Within r²SCAN+rVV10, the reaction N2H4 → NHNH2* + H* (dissociative adsorption) on InAs(110) surface without adsorbates (in-plane supercell area 1.57 nm²) is found to have a Bader atomic charge Q(As) of the reacting atom in the transition-state structure of -0.60 e, a Bader atomic charge Q(In) of the reacting atom in the transition-state structure of 0.93 e, a Bader atomic charge Q(N) of the reacting atom in the transition-state structure of -0.83 e and a Bader atomic charge Q(H) of the reacting atom in the transition-state structure of 0.01 e.